First-principles data

Q: What does r²SCAN give for Mg2SiO4(103) (I4/mmm) (remark: perhaps lowered by a distortion)?
A: The E_surf is 2.01 J m-2.

Q: What does r²SCAN+rVV10 give for Ga2TeSe2(110) (Cc) (remark: may be polar)?
A: The E_surf is 0.55 J m-2.